Calculated properties

compound  symmetry  functional  atomic volume [Å³/atom]
CuZn6Al2  C2/m  DFT (r2SCAN)  15.2
K2Hg2IrO6  #12  DFT (r2SCAN)  19.1